Calculated properties

[r2SCAN meta-GGA] low-density a-InGaZnO4 (ρ = 5.24 g/cm³), O atom (bonded to 2 In and 1 Ga; 1.64 Å from the defect) at interstitial H (charge -1; as a hydroxyl; nearest metals Ga at 2.5 Å, In at 2.6 Å, In at 2.9 Å, Ga at 2.9 Å and In at 3.0 Å) (remark: not checked against measurements; a learned potential made the glass; metals trap two of the electrons, and in HSE06 such forms are almost never as stable as charge +1; includes a lasting rearrangement of the glass; without the cell's charged background, about 0.2 eV higher per unit of positive charge; with the core hole its sign may differ): O 1s binding energy shift without final-state effects, relative to the O average in the defect-free film = -0.07 eV, initial-state O 1s core-level shift (CLS) from the same atom's binding energy in the pristine structure = 0.44 eV